Calculated properties

Compound & Space group & System & Method & Remark & Result \\
\hline
amorphous In-Ga-Zn-O (In:Ga:Zn = 3:1:1) & - & O vacancy (charge +1; the missing O was bonded to 4 In; nearest metals In at 2.2 Å, In at 2.2 Å, In at 2.3 Å, In at 2.3 Å and Ga at 3.8 Å) & HSE06 on r2SCAN geometries & not checked against measurements; a learned potential made the glass; it may ionize in a larger cell; this form is never the stable one in HSE06 & standard deviation of the full EPR spectrum due to In, Ga and H hyperfine splittings 422.4 mT; square root of the second central moment of the full EPR spectrum due to In, Ga and H hyperfine interactions without the nucleus contributing most 18.8 mT; spin participation ratio (as a fraction of a cell of about 170 atoms) 0.032 \\
N on O's site with added F near the interface of amorphous SiO2 on amorphous InGaZnO4 (model 2) & - & 1.5 Å into the amorphous InGaZnO4 from interface 1 & HISS & one site in one model; shallow levels aren't counted; includes a wider rearrangement of the stack; its depth differs with its charge & stable charge state at the a-InGaZnO4 VBM 4 e; stable charge q with the Fermi energy at the amorphous InGaZnO4 conduction-band edge 0.00 e \\
Si substituting for Ti at the coincidence interface of C54 TiSi2(001) with Ru(0001) & - & substituting on the most compressed Ti site, one antisite atom per 0.79 nm², matched at 1:3 surface cells, rotated by 29.9°, Ru strained by 2% and 1.4%, with a the shortest axis and c the longest & r²SCAN & not checked against measurements; an idealized interface, with no sites tried inside the Ru & E_seg vs. substitutional solute in bulk TiSi2 (E_seg < 0: segregation favored) -2.65 eV \\
YNiGa2 & Cmcm, No. 63 & at the r2SCAN equilibrium geometry, lattice constants ordered a < c < b & r²SCAN & - & areal ballistic conductance for transport normal to the (001) plane 0.311 ×10¹⁵ S/m²; areal ballistic conductance for transport normal to the (100) plane 0.536 ×10¹⁵ S/m²; areal ballistic conductance for transport normal to the (010) plane 0.333 ×10¹⁵ S/m²; areal ballistic conductance for transport normal to the (110) plane 0.520 ×10¹⁵ S/m²; areal ballistic conductance for transport normal to the (101) plane 0.496 ×10¹⁵ S/m²; areal ballistic conductance for transport normal to the (011) plane 0.359 ×10¹⁵ S/m² \\
zinc blende boron phosphide & - & Ge-on-P substitution, net charge -1 per defect, number density 1 x 10^20/cm^3, scattering by free charge carriers excluded & r2SCAN + T-matrix and Boltzmann transport & this method missed its lab check on dopants that give free carriers & lattice thermal conductivity κL at 300 K in the mass-only approximation for defect scattering 211 W/m-K; κ_lat at 300 K with the defect modeled as a pure force-constant perturbation 419 W/m-K \\
reaction Ru(CH2CHCHCH2)(PhEt)* + O* → Ru(CH2CHCHCH)(PhEt)* + OH* on Ru(0001) & - & PhEt: ethylbenzene & RPBE//rev-vdW-DF2 & this method puts whole depositions too far uphill & energy of reaction with all species adsorbed separately -0.47 eV \\
isolated neutral Be–Te atom pair & - & lowest-lying state found, measured from the free-atom dissociation limit & scalar-relativistic ωB97M-V & not checked against measurements & interatomic potential at 0.9 Å 67.85 eV; interatomic potential at 1 Å 45.03 eV; interatomic potential at 1.1 Å 30.27 eV; interatomic potential at 1.2 Å 20.13 eV; interatomic potential at 1.3 Å 12.88 eV; interatomic potential at 1.4 Å 7.658 eV \\
SiH4 adsorbed on Mo(110) & - & - & RPBE//rev-vdW-DF2 & the same calculation in rev-vdW-DF2 missed its lab check on binding energies; some starts fell apart, so it may be short-lived & G_ads (harmonic), 10 Pa, 200 °C -0.73 eV; G_ads (harmonic), 10 Pa, 300 °C -0.49 eV; G_ads (harmonic), 10 Pa, 400 °C -0.26 eV \\
HfO2 glass & - & reaction Hf-O + HCl → Hf-Cl + H-O of one molecule with one Hf-O bond, at one 2.12 Å bond picked as typical, with the attacked Hf bonded to 7 O, and the leaving O to 4 Hf at angles of 97°, 103° and 104° to the bond, in the product & r2SCAN+rVV10 & a learned potential made the glass; other bonds change too; the molecule falls apart with no barrier; the attacked bond doesn't fully break & Bader charge on the attacked Hf atom 2.60 e; Bader charge q(O) of the leaving atom -1.33 e; Bader charge of the molecule-derived Cl -0.70 e; Bader effective charge of the H atom that undergoes transfer 0.64 e \\
β-silicon nitride & P63/m, No. 176 & B–H defect pair (B_Si–H_i), most favourable atomic arrangement for each defect charge & r²SCAN & the pair may not be bound; not checked against measurements & relaxation volume for q = -2, EF at the VBM -0.2 Å³; trace of the relaxation volume tensor for q = -2, EF at the CBM -4.9 Å³; ∂E^f/∂ε_biax, (001) plane, tensile ε > 0, q = -2, EF = VBM -92 meV/%; minimum ∂E_form/∂ε over orientations, uniaxial tension along [100] with lateral relaxation, charge state -2, Fermi level at Ev -79 meV/%; max. dE_f/dε over orientations (uniaxial stress ∥ [100], tensile ε > 0, q = -2, EF = E_VBM) 6 meV/% \\
H-covered Al(111) at a coverage of 10.9 H atoms/nm², starting from the clean surface & - & reaction 1/2 H2(g) → H(surface), 0.83 nm² slab cell & rev-vdW-DF2//r2SCAN+rVV10 & r2SCAN+rVV10 missed its lab check; a rebuilt layer, which a real surface needn't reach & mean energy of reaction for building up this coverage from zero 0.09 eV; interval-averaged reaction energy (coverage from 7.3/nm² to the current coverage) 0.11 eV \\
zinc blende indium phosphide & F-43m, No. 216 & La-on-In substitution, zero net charge & HSE06 (partly with r2SCAN force constants) + T-matrix & not checked against measurements; from a small supercell, whose images affect the defect strongly & resonance frequency for phonon scattering 1.3 THz \\
In2O3 in the amorphous phase & - & O atom (bonded to 4 In; 3.71 Å from the defect) at interstitial H (charge -1; as H on metal; nearest metals In at 1.8 Å, In at 2.0 Å, In at 2.2 Å, In at 3.0 Å and In at 3.4 Å) & HSE06 on r2SCAN geometries & such values missed their lab check; a learned potential made the glass; usually not the lowest form at this charge; includes a lasting rearrangement of the glass & ¹⁷O NMR quadrupolar coupling parameter C_Q -2.96 MHz \\
magnesium oxide & Fm-3m, No. 225 & Na-on-Mg substitution, most favourable atomic arrangement for each defect charge & DD-r2SCAN & the supercell may bias an open shell's anisotropy; not checked against measurements & slope of the defect formation energy versus biaxial strain in the (001) plane (tensile positive) for charge state 0 -95 meV/%; strain derivative of the defect formation energy for uniaxial stress along [110] (tensile strain positive), charge state 0, minimum over defect orientations -45 meV/%; rate of change of the formation energy with uniaxial-stress tensile strain along [110], q = 0, highest value over orientations -44 meV/% \\
Ag substituting for Mo at the (112)[1-10] symmetric tilt grain boundary in C11b MoSi2 & - & 2.44 solute atoms per nm² & r²SCAN & - & minimum Ag–Si separation 2.61 Å; Bader charge of the Ag solute -0.07 e; normal expansion relative to the clean grain boundary 0.16 Å \\
(10-10)-oriented AlN whose outermost Al atoms each carry one NH2 and whose outermost N atoms each carry one H & - & surface Al atom (bonded to 4 N; 2.7 Å below the surface's top heavy atom; one of 6 alike) & r2SCAN+rVV10 & - & r(Al-N) 1.88 Å \\
an isolated pair of neutral Sc and Xe atoms & - & lowest electronic state found, head-on collision, by centre-of-mass energy & scalar-relativistic LDA & not checked against measurements & apsis of the collision at 1 eV 2.371 Å; apsis of the collision at 3 eV 2.118 Å; apsis of the collision at 10 eV 1.810 Å; apsis of the collision at 30 eV 1.505 Å; apsis of the collision at 100 eV 1.164 Å; apsis of the collision at 300 eV 0.876 Å \\
the gas-phase reaction ZrF2Cl2 → ZrF2Cl + Cl & - & - & ωB97M-V//PBE0-D3(BJ) & not checked against measurements & bond dissociation enthalpy (BDE) at 298 K 486.8 kJ/mol; ΔrG (298 K, 1 bar) 446 kJ/mol; ΔrG (500 K, 1 bar) 418 kJ/mol; ΔrG (700 K, 1 bar) 391 kJ/mol \\
first transition state in the aqueous cleavage of the Zn-O bond of Zn(OH)(H2O)2-OZn(OH)(H2O)2 (a cluster model of an oxide of In, Ga, Zn or Sn, such as IGZO or ITO) by F⁻ & - & 3 further explicit waters, etchant at 1 mol/L, a path on which the metal first binds the new group; at this point: Zn-F forms & B3LYP-D4/C-PCM & - & length of the Zn–O bond to the leaving group 1.970 Å; modulus of the imaginary frequency ωi 92 cm⁻¹; d(Zn–F) of the forming bond 2.442 Å; attack angle relative to the bond to the leaving group 86 ° \\
C replacing O in the TiN(001)/m-HfO2(010)/TiN(001) stack with 3.7 additional O per square nanometre & - & site coordinated to 2 Hf and 1 Ti, 2.2 Å from the electrode's surface plane at interface 1, 9.4×10¹³ cm⁻² & HSE & one site in one model; not checked against measurements & formation energy at the electrode Fermi level, referenced to graphite and molecular O2 6.45 eV \\
Mn at the coincidence interface of Cu(111) with O-terminated α-quartz SiO2(0001) & - & one solute atom per 0.66 nm², matched at 4:1 surface cells, rotated by 0°, SiO2 strained by 2.8% and 2.8% & r²SCAN & not checked against measurements; an idealized interface, with no sites tried inside the SiO2 & solute segregation energy to the lowest-energy site from a substitutional site in bulk Cu (negative if bound) -1.20 eV \\
gas-phase reaction ZnEt2 + NH3 → ZnEt(NH2) + C2H6 & - & - & transition-state theory on ωB97M-V//PBE0-D3(BJ) & not checked against measurements; the barrier from the reactants' complex may be much higher & log10(k_obs/s⁻¹) under pseudo-first-order conditions, 100 Pa co-reactant, 200 °C -9.4; log10(k_obs/s⁻¹) under pseudo-first-order conditions, 100 Pa co-reactant, 300 °C -7.3; log10(k_obs/s⁻¹) under pseudo-first-order conditions, 100 Pa co-reactant, 400 °C -5.8 \\
Ir(CO)2⁻ + Br dissociation channel of electron attachment to an isolated IrBr(CO)2 molecule & - & - & r2SCAN-D4//ωB97X-D3(BJ) & not checked against measurements & thermodynamic threshold energy at 0 K 1.41 eV \\
gallium antimonide & F-43m, No. 216 & Al substituting for Ga at the (111) coherent twin boundary, rotation-type twin, total supercell charge 0 & PBEsol on r2SCAN geometries & not checked against measurements & ΔE_seg (site adjacent to the fault plane, nearest position, negative = segregation favored) -0.004 eV; segregation energy at the lowest-energy site near the fault (negative = bound) -0.010 eV \\
isolated neutral He–Cr atom pair & - & lowest-lying state found, measured from the free-atom dissociation limit & scalar-relativistic LDA & not checked against measurements & interatomic potential at 0.25 Å 739.4 eV; interatomic potential at 0.3 Å 491.0 eV; interatomic potential at 0.35 Å 335.4 eV; interatomic potential at 0.4 Å 235.5 eV; interatomic potential at 0.45 Å 169.7 eV; interatomic potential at 0.5 Å 125.4 eV \\
alpha-quartz silica & - & Ga–P defect pair (Ga_Si–P_Si), charge -1, spin 1/2, about C1 symmetry, nucleus: O with 2 Si at 1.62 Å, 4.13 Å from the atom with the most spin & PBEsol on HSE06 geometries & this charge is never the stable one & isotropic part of the ¹⁷O hyperfine tensor -7.52 MHz; anisotropic ¹⁷O hyperfine coupling constant b (A∥ = a + 2b) -2.00 MHz; ¹⁷O quadrupole coupling constant -4.69 MHz; spin density integrated over the atom's Voronoi cell 0.013 electrons \\
bare Ir(111) & - & I atom (bonded to 3 Ir of the surface; one of 2 alike) of reacted SiH2I2 (split into SiH (on Ir), H (on Ir) and 2 × I (on Ir)), coverage 0.98 per nm² & r2SCAN on r2SCAN+rVV10 geometries & other products may be lower & Bader charge on I in the ground state -0.01 e; I Bader charge (core-hole state, incl. hole charge) 0.14 e; extra electrons in the adsorbate's Bader volumes with the core hole relative to the ground state (overestimate of charge transfer) 0.88 \\
indium gallium oxide (amorphous, 1 In per 2 Ga) & - & Ga atom (neighbours O at 1.77, 1.87, 1.90 and 1.97 Å; nearest metal Ga at 2.65 Å; 4.18 Å from the defect) at an O vacancy (charge +1; the missing O was bonded to 2 In and 2 Ga; nearest metals Ga at 1.8 Å, In at 2.1 Å, In at 2.2 Å, Ga at 2.5 Å and Ga at 3.8 Å) & LAK on r2SCAN geometries & a learned potential made the glass; this form is never the stable one in HSE06 & site-projected s spin magnetisation (PAW sphere) 0.003 electrons; atomic p spin population (PAW sphere) 0.003 electrons; d contribution to the atomic spin moment inside the PAW sphere 0.001 electrons \\
F_O in amorphous In-Ga-Zn-O (In:Ga:Zn = 4:2:3) & - & - & HSE & a learned potential made the glass; not checked against measurements & std. dev. of ΔEr among sites (O vacancy filling, reactant ½F2, charge state 0 to +1, Fermi level at the CB minimum) 0.29 eV \\
gaseous MoBr⁺ & - & cation of: molybdenum monobromide & ωB97M-V//ωB97X-D3(BJ) & - & ground-state 2S + 1 value 5 \\
amorphous In-Zn oxide (In:Zn = 1:2) & - & O atom (bonded to 2 In and 2 Zn; 3.21 Å from the defect) (the lower in coupling of 2 such) at an O vacancy holding one H (charge -1; as H on metal; the missing O was bonded to 4 In; nearest metals In at 1.9 Å, In at 2.2 Å, In at 2.3 Å, In at 2.7 Å and Zn at 2.9 Å) & r²SCAN & such values missed their lab check; a learned potential made the glass; it may ionize in a larger cell; metals trap two of the electrons, and in HSE06 such forms are almost never as stable as charge +1; the sign means little, as η is near 1 & ¹⁷O NMR quadrupolar coupling parameter C_Q -1.58 MHz; asymmetry parameter of the nuclear quadrupole interaction 0.90 \\
diamond cubic silicon & - & interstitial Re, charge -1, spin 1, about Td symmetry, nucleus: Si with 4 Si at 2.31 to 2.35 Å, 4.76 Å from the atom with the most spin, mean of 4 alike & DD-PBE0 on HSE06 geometries & sensitive to the k-mesh & spin density integrated over the atom's Voronoi cell 0.015 electrons \\